DFT results

With DD-r2SCANH, we obtain for LiSiBO4 [I-4, tetragonal] an offset of the lowest direct gap above the band gap computed with DD-r²SCANH of 0.52 eV.

Calculations on ScSbO3 [R-3] with DD-r2SCANH with spin-orbit coupling yield an offset of the lowest direct gap above the band gap computed with DD-r²SCANH of 0.96 eV.

With DD-r2SCANH with spin-orbit coupling, we obtain for Zn3Ge5Re4O6N10 [Cm] an offset of the lowest direct gap above the band gap computed with DD-r²SCANH of 0.12 eV.

With DD-r2SCANH with spin-orbit coupling, we obtain for Li8Ba3Ca3Si4N12 [C2/m, monoclinic] an offset of the lowest direct gap above the band gap computed with DD-r²SCANH of 0.20 eV.

With DD-r2SCANH with spin-orbit coupling, we obtain for ZnSn(BO3)2 [R-3] an offset of the lowest direct gap above the band gap computed with DD-r²SCANH of 0.42 eV.

Calculations on Ta2WMo2O14 [R-3m, rhombohedral] with DD-r2SCANH with spin-orbit coupling yield an offset of the lowest direct gap above the band gap computed with DD-r²SCANH of 0.00 eV.

Calculations on cesium tetrachloromercurate (Cs2HgCl4) [Pnma, orthorhombic] with DD-r2SCANH with spin-orbit coupling yield an offset of the lowest direct gap above the band gap computed with DD-r²SCANH of 0.00 eV.

With DD-r2SCANH with spin-orbit coupling, we obtain for Li2CdSnTe4 [I-42m, tetragonal] an offset of the lowest direct gap above the band gap computed with DD-r²SCANH of 0.02 eV.

With DD-r2SCANH with spin-orbit coupling, we obtain for Y3AgCu2Se6 [P31m, trigonal] an offset of the lowest direct gap above the band gap computed with DD-r²SCANH of 0.31 eV.

Calculations on BaCu2O4 [I41/a, tetragonal] with DD-r2SCANH with spin-orbit coupling yield an offset of the lowest direct gap above the band gap computed with DD-r²SCANH of 0.01 eV.

Calculations on Tl2Si3O7 [P-421m] with DD-r2SCANH with spin-orbit coupling yield an offset of the lowest direct gap above the band gap computed with DD-r²SCANH of 0.00 eV.

With DD-r2SCANH with spin-orbit coupling, we obtain for Ga2S3 [Cmc21] an offset of the lowest direct gap above the band gap computed with DD-r²SCANH of 0.00 eV.

Calculations on CuGaSiTe4 [I-4, tetragonal] with DD-r2SCANH with spin-orbit coupling yield an offset of the lowest direct gap above the band gap computed with DD-r²SCANH of 0.46 eV.

Calculations on HgZnSnGeP4 [I-4, tetragonal] with DD-r2SCANH with spin-orbit coupling yield an offset of the lowest direct gap above the band gap computed with DD-r²SCANH of 0.00 eV.

With DD-r2SCANH with spin-orbit coupling, we obtain for LuIn(BO3)2 [R-3, rhombohedral] an offset of the lowest direct gap above the band gap computed with DD-r²SCANH of 0.44 eV.

Calculations on Ba2P7Br [P21/m, monoclinic] with DD-r2SCANH with spin-orbit coupling yield an offset of the lowest direct gap above the band gap computed with DD-r²SCANH of 0.37 eV.

Calculations on Mg3Sn3Sb2I12 [P3m1] with DD-r2SCANH with spin-orbit coupling yield an offset of the lowest direct gap above the band gap computed with DD-r²SCANH of 0.07 eV.

With DD-r2SCANH, we obtain for magnesium orthotitanate (Mg2TiO4) [Pnma, orthorhombic] an offset of the lowest direct gap above the band gap computed with DD-r²SCANH of 0.11 eV.

With DD-r2SCANH with spin-orbit coupling, we obtain for CuGa2TaN4 [Pmn21, orthorhombic] an offset of the lowest direct gap above the band gap computed with DD-r²SCANH of 0.46 eV.

Calculations on Sc2HfO5 [P-1] with DD-r2SCANH with spin-orbit coupling yield an offset of the lowest direct gap above the band gap computed with DD-r²SCANH of 0.03 eV.

With DD-r2SCANH with spin-orbit coupling, we obtain for CaThGe3O9 [R-3, rhombohedral] an offset of the lowest direct gap above the band gap computed with DD-r²SCANH of 0.24 eV.

Calculations on KBiSe2 [R-3m, rhombohedral] with DD-r2SCANH with spin-orbit coupling yield an offset of the lowest direct gap above the band gap computed with DD-r²SCANH of 0.26 eV.

With DD-r2SCANH with spin-orbit coupling, we obtain for Ba2Cu2ThSe5 [C2/m] an offset of the lowest direct gap above the band gap computed with DD-r²SCANH of 0.15 eV.

With DD-r2SCANH with spin-orbit coupling, we obtain for ZnBeTe2 [Pmc21, orthorhombic] an offset of the lowest direct gap above the band gap computed with DD-r²SCANH of 0.31 eV.

With DD-r2SCANH with spin-orbit coupling, we obtain for Y2(AsO4)(PO4) [I-4m2, tetragonal] an offset of the lowest direct gap above the band gap computed with DD-r²SCANH of 0.00 eV.

With DD-r2SCANH with spin-orbit coupling, we obtain for KNaBiS2 [Pc, monoclinic] an offset of the lowest direct gap above the band gap computed with DD-r²SCANH of 0.03 eV.

With DD-r2SCANH, we obtain for BeSiB2P4 [I-4, tetragonal] an offset of the lowest direct gap above the band gap computed with DD-r²SCANH of 0.03 eV.

Calculations on Zn3Se2S [Cc, monoclinic] with DD-r2SCANH with spin-orbit coupling yield an offset of the lowest direct gap above the band gap computed with DD-r²SCANH of 0.00 eV.

Calculations on ZnBe3Te4 [P3m1, trigonal] with DD-r2SCANH with spin-orbit coupling yield an offset of the lowest direct gap above the band gap computed with DD-r²SCANH of 0.45 eV.

With DD-r2SCANH, we obtain for DyAuS2 [R-3m, rhombohedral] (remark: 4f levels left out) an offset of the lowest direct gap above the band gap computed with DD-r²SCANH of 0.76 eV.

With DD-r2SCANH with spin-orbit coupling, we obtain for InGeAsO6 [P321] an offset of the lowest direct gap above the band gap computed with DD-r²SCANH of 0.00 eV.

Calculations on Ra2ZnTeO6 [R-3m, rhombohedral] with DD-r2SCANH with spin-orbit coupling yield an offset of the lowest direct gap above the band gap computed with DD-r²SCANH of 0.03 eV.